Simulation summary

At the harmonic transition-state theory on rev-vdW-DF2 level, the reaction Ru(acac)3* → Ru(acac)2* + acac* on Ru(0001) precovered with 5.7 NH per nm² (1.59 nm² cell, acac: acetylacetonate) (remark: this method missed its lab check on clean surfaces' barriers; the barrier may be far too high, as the path may not begin at the reactant's lowest pose; DFT didn't follow the whole path; may be too fast, as any rise to the separated fragments isn't counted) shows a log10 of the rate constant of the forward reaction in s⁻¹ at 200 °C of 4.7, a log10 of the rate constant of the forward reaction in s⁻¹ at 300 °C of 6.0 and a log10 of the rate constant of the forward reaction in s⁻¹ at 400 °C of 6.9.

According to harmonic transition-state theory on RPBE//rev-vdW-DF2, cyclo[CCH(O)CH₂CH₂CHCHCH₂CH₂]* + O* → cyclo[CCH(O)CH₂CH₂CCHCH₂CH₂]* + OH* on Ir(100) has a log10 of the forward rate constant in site⁻¹ s⁻¹ at 200 °C and unit coverages of 0.2, a log10 of the forward rate constant in site⁻¹ s⁻¹ at 300 °C and unit coverages of 2.5, a log10 of the forward rate constant in site⁻¹ s⁻¹ at 400 °C and unit coverages of 4.1 and a log10 of the backward rate constant in site⁻¹ s⁻¹ at 300 °C and unit coverages of -2.5.

At the harmonic transition-state theory on rev-vdW-DF2 level, the reaction Rh(EtCp)(cod)* → Rh(cod)* + (EtCp)* on Rh(211) precovered with 7.9 O per nm² (1.78 nm² cell, cod: 1,5-cyclooctadiene) (remark: this method missed its lab check on clean surfaces' barriers; may be too fast, as any rise to the separated fragments isn't counted) shows a log10 of the rate constant of the forward reaction in s⁻¹ at 200 °C of 2.1, a log10 of the rate constant of the forward reaction in s⁻¹ at 300 °C of 4.0 and a log10 of the rate constant of the forward reaction in s⁻¹ at 400 °C of 5.3.